Calculated properties

HSE06 run on Ca1 In1 Sn1 in P63/mmc finished: calculated band gap = 0.00 eV